First-principles data

When K2CuAs (Cmcm) is calculated with hybrid DFT (HSE06), the calculated band gap E$_{g}$ is 1.8 eV.